DFT results

At the r2SCAN+U level, Cs2KVOF5 [I4mm, no. 107] shows a conduction-band effective mass of 11.00 m₀. At the r2SCAN+rVV10 level, ordered CsCeSe1.5S0.5 [P3m1, no. 156] shows a conduction-band effective mass of 3.70 m₀.